Simulation summary

MgCrO3 (R-3, rhombohedral) by r2SCAN-L -> electronic DOS in a window of about ±0.2 eV centered on the Fermi energy 0.567 states/eV per atom, spin polarization around the Fermi energy 100 %, maximum local spin moment 2.034 μ_B
Ga3Al4P6As (R3m) by r2SCAN -> theoretical largest spacing between adjacent energy levels near the Fermi level 1.456 eV, theoretical E_LUMO − E_HOMO 1.456 eV
K2HOBr (P21/m, monoclinic), (100) face, 19.0 Å thick film by HISS+SOC -> ionization potential (IP) 6.13 eV
NiAs-type palladium monotelluride, (10-10) face, 3.6 Å thick film by PBEsol -> work function 4.68 eV